Calculated properties

Within r2SCAN+rVV10, C₇H₂NBr₃ in No. 11 is found to have an electron density of states mass of 3.9 m_e, an effective density of conduction states at 300 K of 1.9e+20 per cm³, a distance to the next conduction band of 0.00 eV, a hole mass of 2.4 m_e, a hole density of states mass of 2.6 m_e and an effective density of valence states at 300 K of 1.1e+20 per cm³.

CsKCo2Br8 in P-1 was studied in r2SCAN+U+rVV10, where its electron density of states mass equals 9.6 m_e, its effective density of conduction states at 300 K equals 7.5e+20 per cm³, its distance to the next conduction band of its spin equals 0.00 eV, its hole mass equals 5.0 m_e, its hole density of states mass equals 5.5 m_e and its effective density of valence states at 300 K equals 3.3e+20 per cm³.

Within DFT-r2SCAN, Na₅TaO₅ in No. 15 is found to have an electron density of states mass of 0.54 m_e, an effective density of conduction states at 300 K of 9.9e+18 per cm³, a distance to the next conduction band of 0.89 eV, a hole mass of 10 m_e, a hole density of states mass of 11 m_e and an effective density of valence states at 300 K of 8.6e+20 per cm³.

Hf₃Ni₃Sb₄ in No. 220 was studied in DFT-r2SCAN, where its electron density of states mass equals 0.72 m_e, its effective density of conduction states at 300 K equals 1.5e+19 per cm³, its distance to the next conduction band equals 0.00 eV, its hole mass equals 2.0 m_e, its hole density of states mass equals 11 m_e and its effective density of valence states at 300 K equals 9e+20 per cm³.